formula; space group; case; functional; remark; result; experiment
zirconium nitride; No. 225; on the lattice of TiN; WC; -; "average DOS within approximately ±0.2 eV of the Fermi level 0.256 states/eV per atom; average vF 12.30 10⁵ m/s"; -
Zn₃Mn; No. 221; -; WC; not the ground state; "average DOS within approximately ±0.2 eV of the Fermi level 0.556 states/eV per atom; average vF 4.627 10⁵ m/s; spin polarisation of the electronic states near the Fermi level -12.26 %; largest local magnetic moment (spin contribution) 2.558 Bohr magnetons"; Zn3Mn (α): ordered moment 2.5 μB (for Mn, neutron diffraction)
Co2Pt2PdNi; C2/m; at 3 GPa; DFT-PBE; -; "average DOS within approximately ±0.2 eV of the Fermi level 1.075 states/eV per atom; spin polarisation of the electronic states near the Fermi level -58.84 %; largest local magnetic moment (spin contribution) 1.918 Bohr magnetons"; -
NbTaP₂; No. 156; -; rSCAN; doubtful; average DOS within approximately ±0.2 eV of the Fermi level 0.402 states/eV per atom; -
Sr2HfFeO6; Fm-3m; +1.6% biaxial strain in the (001) plane; DFT-PBEsol; -; "average DOS within approximately ±0.2 eV of the Fermi level 0.376 states/eV per atom; spin polarisation of the electronic states near the Fermi level -99.99 %; largest local magnetic moment (spin contribution) 1.665 Bohr magnetons"; -
Nb₂SeTe₃; No. 156; -; r²SCAN+D3(BJ); -; average DOS within approximately ±0.2 eV of the Fermi level 0.976 states/eV per atom; -
VMo4; Fmmm; -4.5% uniaxial strain along [100], other dimensions held; DFT-PBE; -; "average DOS within approximately ±0.2 eV of the Fermi level 0.578 states/eV per atom; strain energy 48.89 meV/atom; applied uniaxial stress (σ > 0 for tension) -23.27 GPa"; -
V₂LaKO₆; No. 123; -; DFT (r2SCAN); -; "average DOS within approximately ±0.2 eV of the Fermi level 0.239 states/eV per atom; largest local magnetic moment (spin contribution) 0.831 Bohr magnetons"; -
Ge₂SbGaTe₅; No. 156; at 4 GPa; DFT-PBEsol; -; average DOS within approximately ±0.2 eV of the Fermi level 0.282 states/eV per atom; -
Ni₃Pd; No. 225; -; DFT-PBE; -; "average DOS within approximately ±0.2 eV of the Fermi level 1.512 states/eV per atom; average vF 2.525 10⁵ m/s; spin polarisation of the electronic states near the Fermi level -56.61 %; largest local magnetic moment (spin contribution) 0.647 Bohr magnetons"; -
delta2-molybdenum mononitride; -; at 7.5 GPa; DFT-PBE; -; "average DOS within approximately ±0.2 eV of the Fermi level 0.472 states/eV per atom; average vF 6.901 10⁵ m/s"; -
WNbTa₂C₄; No. 160; +4.5% shear strain between [1-100] and [11-20]; DFT (r2SCAN); -; average DOS within approximately ±0.2 eV of the Fermi level 0.333 states/eV per atom; -